- Co2Fe3 in C2/m: MEAM (force field) (remark: without LO-TO splitting) highest optical phonon frequency at Γ 300 cm^-1
- Mg3VO4 in #13: PBEsol ΔEf -2.48 eV atom⁻¹
- Pd3Cd2 in I4/mmm: PBEsol theoretical band gap Eg 0.00 eV
- TiRu3 in Pm-3m: HSE06 atomic volume 13.8 Å3/atom